First-principles data

## Si-substituted Zn2SnO4 (P4122) (6.25% Sn-site substitution, [Si] = 7.7×10²⁰ cm⁻³), periodic charge-neutral doping, pristine r2SCAN lattice constants, SOC not included
DFT (r2SCAN) results
remark: not checked against measurements
doping-induced valence band edge shift (aligned at the host cores): 0.014 eV
unfolded spectral weight of the valence band maximum: 98 %
Si character of the VBM: 0.0 %
E_C(doped) − E_C(undoped) with the host cores aligned: 0.012 eV
unfolded weight at the conduction band edge E_c: 100 %
fraction of the conduction band edge state on silicon: 0.6 %

## amorphous InGaZnO4 of low density (5.24 g/cm³), O atom (neighbours Ga at 1.85 Å (which has 4 O), Zn at 1.95 Å (4 O), In at 2.01 Å (5 O)), defect-free, quenched sample 6, 1 eV broadening, energy scale calibrated to ZnO's measured peak
r2SCAN with a full core hole results
remark: not checked against measurements; a learned potential made the glass
absolute height of the 1st of 3 peaks in the oxygen K-edge absorption spectrum: 0.97 Mb
σ_peak (O K-edge, 2nd of 3 peaks): 1.12 Mb
O K-edge XANES peak cross-section (peak 3 of 3): 0.44 Mb

## YAl3N4 in Cm, no. 8, gold substitutional on aluminum (Au(Al)), ordered alloy, Wyckoff position 2a, coordinated by 4 N at an average distance of 1.96 Å
DFT (r2SCAN) results
nearest-neighbour distance d_NN of Au (neighbour: N), charge +4: 2.03 Å
magnitude of the Au displacement from its lattice site for defect charge +4: 0.91 Å
nearest-neighbour distance d_NN of Au (neighbour: N), charge +3: 2.09 Å
magnitude of the Au displacement from its lattice site for defect charge +3: 0.59 Å
nearest-neighbour distance d_NN of Au (neighbour: N), charge -1: 2.15 Å
magnitude of the Au displacement from its lattice site for defect charge -1: 0.63 Å

## Ga2O3 (amorphous), O atom (bonded to 3 Ga; 2.09 Å from the defect) at an O vacancy (charge 0; the missing O was bonded to 4 Ga; nearest metals Ga at 2.0 Å, Ga at 2.1 Å, Ga at 2.3 Å, Ga at 2.3 Å and Ga at 3.1 Å)
LAK on r2SCAN geometries results
remark: such values missed their lab check; a learned potential made the glass
C_Q (e²qQ/h) of ¹⁷O: 4.89 MHz

## interstitial H near the interface of SiO2 on 4H-SiC(1-100), 1.8 Å into the amorphous SiO2 from interface 2, bonded to 1 O at charge +1, bonded to 1 O at charge -1
TASK results
remark: one site in one model; involves a charge that breaks a bond of the interface's own; the H stays a proton, with its electrons on the stack's own atoms; the same calculation in HSE06 missed its lab check
+1/0 CTL referenced to the 4H-SiC VBM: 0.16 eV
0/-1 CTL referenced to the 4H-SiC VBM: 1.05 eV

## β-Si3N4(0001) termination carrying 6.0 OH + 6.0 NH per nm², Zr atom (in C8H25N4Zr; bonded to 4 N, and to O of the surface) of reacted Zr(NMe2)4 (turned into C8H25N4Zr (with H from the slab, on O)), surface concentration Γ = 0.67 nm⁻²
PBEsol ΔSCF on r2SCAN+rVV10 geometries results
remark: its lab check passed, but had no case like this; the surface is metastable, as it has a lower form; its calibration, in a metal, may not carry over; other products may be lower; less sure for a transition metal in a compound
Zr 3d5/2 binding energy (referenced to the vacuum level of the adsorbate-free surface, calibrated to one measured line): 185.99 eV

## hydrogen interstitial (H_i) in a-In-W-Zn-O with In:W:Zn = 3:1:2, mean over O sites coordinated by 3 In and 1 Zn
DFT (r2SCAN) results
remark: a learned potential made the glass; not checked against measurements
energy relative to the mean O site, charge state +1: -0.04 eV

## isolated AlN(10-10) slab of 6 cation planes built from the P6_3mc wurtzite phase, 1 In (on Al) per 92 Å² 3×2 cell, clean faces, dopants at the film centre
r2SCAN+rVV10 results
remark: not checked against measurements
average bond-vector distortion on doping, cation layer 1 from the surface, two-face average: 0.01 Å
average bond-vector distortion on doping, cation layer 2 from the surface, two-face average: 0.02 Å
average bond-vector distortion on doping, cation layer 3 from the surface, two-face average: 0.04 Å

## adsorbed SiH4 on Ru(0001) with preadsorbed F at 11.8 atoms/nm², cell cross-section 1.02 nm^2
r2SCAN+rVV10//rev-vdW-DF2 results
remark: the same calculation in rev-vdW-DF2 missed its lab check on clean surfaces
ΔE_ads (negative for stable adsorption): -1.23 eV

## bare Ni(111), S atom (in C2H5S; bonded to C, and to 3 Ni of the surface) of reacted EtSH (split into C2H5S (on Ni) and H (on Ni)), coverage 1.20 per nm²
r2SCAN+rVV10 results
remark: other products may be lower
internuclear distance of the sulfur-carbon bond: 1.85 Å
d_min(S_ads–Ni_surf): 2.12 Å
S-Ni bond length to surface (max): 2.16 Å
height h above the top non-H atom of the adsorbate-free slab: 1.6 Å

## gallium monophosphide, vacancy on the gallium sublattice complexed with a nitrogen substitutional on phosphorus (V(Ga)–N(P)), charge -2, spin 1/2, about C1 symmetry, nucleus: Ga with 4 P at 2.37 to 2.41 Å, 5.58 Å from the atom with the most spin
DD-PBE0 on HSE06 geometries results
local spin population from Voronoi analysis: 0.028 electrons

## Si0.5Ge0.5(100) with Si–OH and Ge–H on every dimer, alternating sides along the dimer row, surface O atom (bonded to H, and to Al of the adsorbate; accepting an H bond from O; 1.0 Å above the adsorbate-free surface's top heavy atom) beside reacted AlMe2(OiPr) (turned into C5H14AlO2 (with OH from the slab, on Si)), surface concentration Γ = 0.82 nm⁻²
HSE06 ΔSCF on r2SCAN+rVV10 geometries results
remark: its lab check passed, but had no case like this; one random arrangement of the alloy; other products may be lower
O 1s binding energy (referenced to the vacuum level of the adsorbate-free surface, calibrated to one measured line): 535.58 eV

## cubic yttrium(III) oxide in Ia-3, no. 206, aluminum substitutional on yttrium complexed with an aluminum substitutional on yttrium (Al(Y)–Al(Y)), lowest formation energy configuration for each q
DD-r2SCAN results
remark: not checked against measurements
E(0/−) - E_VBM: 5.97 eV
d(E_T − E_V)/dp, 0/-1 level: 36 meV/GPa
pressure coefficient of the depth of the (0/-1) charge transition level below the conduction band edge: -7 meV/GPa

## AgCl(100) facet, reaction Ag* + Cl* + CH3OH(g) → Ag(OCH3)* + HCl(g) at a top Ag atom (originally bonded to 4 Cl), 1.81 nm^2 surface supercell
rev-vdW-DF2//r2SCAN+rVV10 results
remark: not checked against measurements; the whole slab distorted, so it may not be the real surface
ligand uptake energy (negative = exothermic): 1.13 eV

## amorphous Ga-Zn oxide (Ga:Zn = 1:5), Ga atom (bonded to 5 O at 1.85 to 2.29 Å), defect-free, quenched sample 6
r2SCAN with semicore states results
remark: such values missed their lab check; a learned potential made the glass
⁷¹Ga C_Q: -14.2 MHz

## tetragonal strontium titanium oxide in I4/mcm, no. 140, gold substitutional on titanium (Au(Ti)), spin-polarized, total moment 0 μB at charge state +1 and 1 μB at charge state 0
DD-r2SCAN + one-dimensional multiphonon theory with HSE06 coupling results
remark: one charge is never the lowest (negative U); the carrier changes its orbital on the way; depends on the cell's size; may include a distortion of the host itself; such values missed their lab check badly, and real capture can be far faster
hole-capture cross section of the 0 charge state at 300 K, direct multiphonon process: 1.6e-17 cm²